First-principles data

intermetallic AgIn5 [P4/mmm, No. 123] was studied in DFT-HSE06, where its density of states within about 0.2 eV of the Fermi energy equals 0.406 states/eV per atom.